{"compound": "Ba2TiSnO6", "space_group": "Fm-3m", "system": "neutral Ba vacancy, 30-atom cell, from the pure elements", "method": "DFT (PBE)", "remark": "doubtful: it includes the strain energy of another functional's geometry", "formation enthalpy [eV]": 8.35}
{"compound": "LaAlGe", "space_group": "I41md", "system": "neutral Ge vacancy, 30-atom cell, from the pure elements", "method": "DFT (PBE)", "formation enthalpy [eV]": 2.05}
{"compound": "GeSi5C5Sn", "space_group": "P3m1, #156", "system": "neutral Si vacancy (V_Si) (site 4 of 5), 36-atom host supercell, chemical potentials taken from the elemental phases", "method": "DFT (PBEsol)", "formation enthalpy [eV]": 6.63}
{"compound": "orthorhombic perovskite potassium niobate", "system": "neutral K vacancy (V_K), 30-atom host supercell, chemical potentials taken from the elemental phases", "method": "SevenNet-l3i5+D3(BJ) (machine-learned potential)", "formation enthalpy [eV]": 4.69}
{"compound": "shandite Co3In2S2", "system": "neutral interstitial H (H_i), 28-atom host supercell, chemical potentials taken from the elemental phases", "method": "rVV10", "remark": "doubtful: it includes the strain energy of another functional's geometry", "formation enthalpy [eV]": 0.39}
{"compound": "CaBe2Ge2", "space_group": "P4/nmm", "system": "neutral Ge vacancy (5-fold site), 30-atom cell, from the pure elements", "method": "PBE+D3", "remark": "doubtful: it includes the strain energy of another functional's geometry", "formation enthalpy [eV]": 2.83}
{"compound": "B2NAs", "space_group": "Pm, #6", "system": "neutral N on the As site (N_As) (site 1 of 3), 24-atom host supercell, chemical potentials taken from the elemental phases", "method": "DFT (PBEsol)", "formation enthalpy [eV]": -2.42}
{"compound": "Ga3AlN4", "space_group": "Pm, #6", "system": "neutral N vacancy (V_N) (site 1 of 4), 32-atom host supercell, chemical potentials taken from the elemental phases", "method": "DFT-LDA", "remark": "doubtful: it includes the strain energy of another functional's geometry", "formation enthalpy [eV]": 5.19}
{"compound": "Hf3ZrO8", "space_group": "P1", "system": "neutral H interstitial, 36-atom cell, from the pure elements", "method": "MACE-MPA-0+D3(BJ) (machine-learned potential)", "formation enthalpy [eV]": 0.06}
{"compound": "Pd3Cu", "space_group": "I4/mmm", "system": "neutral Pd vacancy (site 2 of 2), 32-atom cell, Cu-rich", "method": "r2SCAN meta-GGA", "remark": "doubtful: it includes the strain energy of another functional's geometry", "formation enthalpy [eV]": 0.99}
{"compound": "GaAl5N6", "space_group": "Cm, #8", "system": "neutral Ga on the Al site (Ga_Al) (site 3 of 5), 36-atom host supercell, chemical potentials taken from the elemental phases", "method": "SevenNet-l3i5 (machine-learned potential)", "formation enthalpy [eV]": 1.92}
{"compound": "ferroelectric orthorhombic hafnia", "system": "neutral interstitial H (H_i), 24-atom supercell, Hf-rich conditions", "method": "optB88-vdW", "remark": "doubtful: it includes the strain energy of another functional's geometry", "formation enthalpy [eV]": 2.93}